Simulation summary

- CaAl2PbSi in P3m1: PBE (remark: without LO-TO splitting) highest zone-center phonon frequency 324 cm⁻¹
- La3Ni2B2N3 in I4/mmm: PBEsol formation energy -1.12 eV per atom
- YSc3AlN5 in Cm, Mn substitutional on Sc (site 3 of 3), substituted fraction x = 1/9: r2SCAN lattice constant a 10.52 Å, lattice constant b 3.170 Å, lattice constant c 7.804 Å, mean distance from the doped site to its 6 nearest neighbours 2.213 Å, change in volume per atom -0.777 %
- YF3 in Pm-3m: PBE mean electron effective mass 0.56 electron masses